| compound | functional | equilibrium charge state at midgap [e] |
|---|---|---|
| W on Se's site in free-standing monolayer 2H-WSe2 | rev-vdW-DF2 | 0.00 |